Calculated properties

According to CCSD(T)//ωB97X-D3(BJ), gaseous SnMe(SiH3) (name: methyl(silyl)tin) (remark: not checked against measurements) has a vertical ionization energy of 8.07 eV, an adiabatic ionization energy (the cation is rearranged) of 7.15 eV, a vertical electron affinity of 1.26 eV, an adiabatic electron affinity of 1.38 eV and an anion vertical detachment energy of 1.44 eV.

At the rev-vdW-DF2 level, a single H-for-Ni substitution 0.2 Å under the mixed Al–Ni termination of NiAl(110) (H sits at the side of the vacancy, whose formation is included) shows a height of H above the clean surface's top atoms of 0.78 Å, a displacement of H from the lattice site of 1.97 Å, a distance from H to the nearest Ni of 1.59 Å, a distance from H to the nearest Al of 1.85 Å, a Bader charge of H of -0.50 e and a largest displacement of a host atom of 0.11 Å.

According to CCSD(T)//ωB97X-D3(BJ), the gas-phase bond fission of MoSF yielding MoS + F (remark: not checked against measurements; some of this molecule's thresholds have a large triples correction) has a bond dissociation energy at 0 K of 5.71 eV.

At the r2SCAN+rVV10 level, a vacuum-separated ZrO₂ (-111) slab containing 2 cation layers and constructed from the monoclinic structure (space group P21/c) (in-plane lattice relaxed, with areas as cut, bare) (remark: not checked against measurements) shows a mean cation Bader charge in cation layer 1 (counted from the surface, mean of both faces) of 2.64 e.

At the optB88-vdW on rev-vdW-DF2 geometries level, an ordered monolayer of the thiol C11H24OS (R-SH → RS* + H*, R = 11-hydroxyundecyl, H* on a surface anion) on bare monoclinic HfO2(001) (remark: this kind of calculation missed its lab check; at one density or more, includes a rearrangement of the surface) shows a packing density with the lowest energy per molecule (out of 2.53 and 3.79) of 3.79 molecules/nm².

At the rev-vdW-DF2 level, Ir(111): SiH₃OC(CF₃)(CHC(CF₃)(O))* -> SiH₂OC(CF₃)(CHC(CF₃)(O))* + H* (remark: this method missed its lab check; the path may rise further; it probably has a faster way to split; only an estimate, as no saddle converged) shows an activation barrier from the adsorbed reactant of 0.12 eV and an energy of the transition state relative to the gas-phase reactant of -0.09 eV.

At the r2SCAN+rVV10 level, hydroxylated wurtzite ZnO(0001) (5.6 bridging OH/nm²) with 0.9 OH/nm² exchanged for Cl (1.08 nm² cell) (remark: a rebuilt layer, which a real surface needn't reach; the polar slab has an unscreened field) shows a mean Bader charge before the modification (surface Zn bonded to 1 Cl of the added atoms) of 1.31 e, a mean Bader charge after the modification (surface Zn bonded to 1 Cl of the added atoms) of 1.26 e, a mean length of the intact back bonds to O before the modification (surface Zn bonded to 1 Cl of the added atoms) of 1.986 Å and a mean length of the intact back bonds to O after the modification (surface Zn bonded to 1 Cl of the added atoms) of 1.959 Å.

According to B3LYP-D4/C-PCM, the second intermediate for Si-N bond breaking in wet etching of silicon nitride by aqueous HF₂⁻ (cluster model Si(NHSiH₃)F₂-NHSiH₃) (3 further explicit waters, etchant at 1 mol/L, associative path; at this point: adduct) has a Si-N distance (bond to the leaving group) of 1.711 Å.

At the ωB97M-V//ωB97X-D3(BJ) level, gaseous AlMe(nPr) (name: methyl(propyl)aluminium) shows a root-mean-square radius of the extra electron's orbital in the relaxed anion of 2.2 Å.

At the ωB97X-D3(BJ) level, the product complex for the gas-phase ligand-exchange reaction HfF₄ + AlCl₃ → HfClF₃ + AlCl₂F (singlet) shows a Al-F distance (bond that the reaction forms) of 1.78 Å and a Al-F Mayer bond order (bond that the reaction forms) of 0.67.

According to PBEsol at r2SCAN's lattice, a Mg dopant on a Si site adjacent to an Al dopant on a Si site (Mg_Si–Al_Si) in alpha-quartz SiO₂ (No. 154) (charge -1, C1 symmetry) has a mean distance from Al to 3 O neighbours (for the defect's Al) of 1.720 Å and a bond length O-O (at the defect) of 1.507 Å.

At the rev-vdW-DF2 level, Cl2 adsorbed on bare RuAl(110) (coverage 1.00 per nm², reacted: split into 2 × Cl (on Al and Ru), 1 Cl-Cl bond opened) shows a shortest bond from adsorbate Cl to surface Ru of 2.48 Å.

At the HSE06-D3(BJ)//r2SCAN+rVV10 level, the reaction Al(NH3)2* + 3 F* → AlF3(NH3)2(g) at the added Al atom (originally bonded to 5 F) on AlF₃/α-AlF₃(01-12) with one AlF₃ unit added (1.92 nm² cell) (remark: not checked against measurements; a state may be metastable) shows a desorption energy of the etch product of 3.32 eV.

At the harmonic transition-state theory on RPBE//rev-vdW-DF2 level, the reaction Ti(Cp)* → Ti(cyclo[CCHCHCHCH])* + H* on Si-terminated TiSi(210) (axes b < c < a) (remark: the barrier may be too low, as DFT didn't follow the whole path) shows a log10 of the forward rate constant in s⁻¹ (200 °C) of 2.1, a log10 of the forward rate constant in s⁻¹ (300 °C) of 3.9, a log10 of the forward rate constant in s⁻¹ (400 °C) of 5.2 and a log10 of the backward rate constant in s⁻¹ (300 °C, per site at unit coverages) of 8.9.

According to DFT (r2SCAN), an O atom (bonded to 1 In, 1 Ga and 1 Zn; 3.41 Å from the defect) at interstitial H (charge -1; as a hydroxyl; nearest metals Ga at 2.4 Å, In at 2.5 Å, Zn at 2.6 Å, In at 2.7 Å and Zn at 2.7 Å) in a-InGaZnO₄ obtained at a quenching rate of 270 K ps⁻¹ (remark: such values missed their lab check; a learned potential made the glass; it may ionize in a larger cell; metals trap two of the electrons, and in HSE06 such forms are almost never as stable as charge +1; includes a lasting rearrangement of the glass; the sign means little, as η is near 1) has a quadrupole coupling C_Q of ¹⁷O of -3.30 MHz and a field-gradient asymmetry η of 0.98.

At the DFT (r2SCAN) level, Heusler Ni₂VAl (remark: not checked against measurements; the lattice has imaginary phonons at 295 K in one or more functionals) shows a product ρλ of resistivity and mean free path (constant mean free path) of 11.1 ×10⁻¹⁶ Ω m².